KRhO<sub>2</sub> in #164
functional: OFR2
harmonic average of the effective mass of holes over crystal directions: 3.080 m0

Ca<sub>2</sub>Zn<sub>3</sub>SSe<sub>4</sub> in #160
functional: GGA-PBEsol
harmonic average of the effective mass of holes over crystal directions: 0.413 m0

CaAlInO<sub>4</sub> in #11
functional: r²SCAN
remark: doubtful
harmonic average of the effective mass of holes over crystal directions: 2.159 m0

YScIn2N4 in R3m
functional: LDA
harmonic average of the effective mass of holes over crystal directions: 0.419 m0

TlMgGaCl<sub>6</sub> in #149
functional: r2SCAN+SOC
harmonic average of the effective mass of holes over crystal directions: 0.728 m0

ordered Ba<sub>0.5</sub>Sr<sub>0.5</sub>ScTe<sub>3</sub> in #8
functional: GGA-PBEsol
remark: doubtful
harmonic average of the effective mass of holes over crystal directions: 0.548 m0

GdOH in #129
functional: TASK
harmonic average of the effective mass of holes over crystal directions: 0.923 m0
largest on-site spin moment: 6.755 Bohr magnetons

KTlH<sub>2</sub>I<sub>4</sub> in #97
functional: vdW-DF2
harmonic average of the effective mass of holes over crystal directions: 1.009 m0